At the r2SCAN+rVV10 level, CuC4N3 (R-3c, rhombohedral) shows a volume of 11.0 Å³/atom.

According to r2SCAN meta-GGA, strontium neptunium oxide (SrNp2O6) (C2/c, monoclinic) has a volume of 13.6 Å³/atom.

At the r2SCAN meta-GGA level, TiNb2Os3 intermetallic (P2/m, monoclinic) shows a volume of 15.6 Å³/atom.

At the r2SCAN meta-GGA level, NaSr3Zn5 intermetallic (Fdd2, orthorhombic) shows a volume of 27.3 Å³/atom.